Calculated properties

amorphous HfO$_2$ with 6.7×10¹⁴ OH/cm², reaction OH* + OctPO3H2 → C8H18O3P* + H2O (with further changes of bonds; OctPO3H2 = octylphosphonic acid), 2.39 nm² of surface per supercell
functional: r2SCAN+rVV10
remark: one patch of a glass that a learned potential made; other bonds change too
length of the new Hf-O bond in the product: 2.06 Å

hydroxylated hexagonal La$_2$O$_3$(0001) (10.0 OH/nm²), reaction O-H* + HfCp(NMe2)3 → O-Hf(C5H5)(NMe2)2* + HNMe2 (HfCp(NMe2)3 = (cyclopentadienyl)tris(dimethylamido)hafnium), 1.20 nm² of surface per supercell
functional: r2SCAN+rVV10
remark: the slab has a lower form; the surface has many forms, and lower ones may exist
length of the new Hf-O bond in the product: 1.91 Å

OH- and H-passivated Si(100)-(2×1) with one of each on every dimer and the OH groups lined up on a single side of the row, reaction O-H* + Hf(MeCp)2Me(OMe) → O-Hf(MeCp)2(OMe)* + CH4 (Hf(MeCp)2Me(OMe) = methoxo(methyl)bis(methylcyclopentadienyl)hafnium), 1.18 nm² of surface per supercell
functional: r2SCAN+rVV10
length of the new Hf-O bond in the product: 1.97 Å